We ran rev-vdW-DF2 on the band of the C-C stretch of CH bonded to two C and Pt (mixed with the bend of CH bonded to two C and Pt; the 3rd highest in wavenumber of 4 such; one mode per cell) at the reacting site after the step Pt(MeCp)Me3 → C9H15Pt* + H* (Pt(MeCp)Me3 dissociates at a C-H bond of the ring's methyl) on Ru(0001) with 0.25 ML of O in hcp hollows, (2×2) (simulation cell of 1.0 nm²) (remark: not checked against measurements; the product may have lower forms) and found that its IR intensity per cell with the field normal to the surface is 0.0 km/mol.
We ran GGA-PBEsol on the band of the antisymmetric C-H stretch of CH3 bonded to C (4 modes per cell) at the reacting site after the step Si-H* + Hf(MeCp)2Me(OMe) → Si-Hf(MeCp)2(OMe)* + CH4 on H-terminated Si(100)-(2×1) (one H per dimer atom) (simulation cell of 1.2 nm²) (remark: not checked against measurements; the product may have lower forms; rough, from few k-points) and found that its IR band intensity per simulation cell (sum over both field directions parallel to the surface) is 20 km/mol.